formula & space group & functional & result \\
\hline
Ba2GdPaO6 & Fm-3m & HSE & calculated minimum direct band gap 5.35 eV; calculated E_g^SOC 5.02 eV \\
CaRh3Si2 & P6/mmm, No. 191 & r²SCAN & Rh 4d electron count per atom (filled states) 8.5; E_F-referenced center of mass of the occupied Rh 4d partial DOS -2.85 eV; Si 3p electron count per atom (filled states) 2.7; E_F-referenced center of mass of the occupied Si 3p partial DOS -4.12 eV \\